Computed values

Calculations on CF4/α-cristobalite SiO2(101), surface groups: 2.4 OSiMe3 nm⁻² + 2.4 OH nm⁻² (intact molecule, surface coverage 0.61 nm^-2) with HSE06-D3//r2SCAN+rVV10 (remark: not checked against measurements; one of several forms of this termination) yield an energy of adsorption, negative when adsorption is favorable of -0.17 eV.

Calculations on gaseous AsH(OH) (name: hydrido(hydroxo)arsenic) with binary-encounter-Bethe (BEB) theory on Hartree-Fock orbitals with an ωB97M-V threshold (remark: not checked against measurements) yield a total ionisation cross section σ_ion for 10 eV electrons of 0.213 Å², a total ionisation cross section σ_ion for 12 eV electrons of 0.569 Å², a total ionisation cross section σ_ion for 15 eV electrons of 1.27 Å², a total ionisation cross section σ_ion for 20 eV electrons of 2.56 Å², a total ionisation cross section σ_ion for 30 eV electrons of 4.35 Å² and a total ionisation cross section σ_ion for 50 eV electrons of 5.71 Å².

With DFT (r2SCAN), we obtain for a substitutional bismuth impurity at the zinc site in zinc oxide ZnO (charge state +3) a mean Bader charge on 4 O atoms at 2.1 Å from the defect centre of -1.16 e, a Bader effective charge of an individual O atom at a distance of 2.3 Å from the defect center of -1.22 e, a mean Bader charge on 3 Zn atoms at 3.2 Å from the defect centre of 1.28 e, a mean Bader charge on 6 Zn atoms at 3.4 Å from the defect centre of 1.28 e, a Bader effective charge of an individual Zn atom at a distance of 3.5 Å from the defect center of 1.28 e and a Bader effective charge of an individual Zn atom at a distance of 5.3 Å from the defect center of 1.23 e.

With RPBE//r2SCAN+rVV10, we obtain for the etch step *AlH + *H → AlH2(g) (the Al is an adatom, and takes H from the terrace) on Al(111) with 8.2 H per nm² on its terrace (1.10 nm² cell) (remark: not checked against measurements) a ΔEr for forming the adsorbed products, before they desorb of -0.37 eV and a reaction energy, final state the adsorbed product in its most stable form found of -0.57 eV.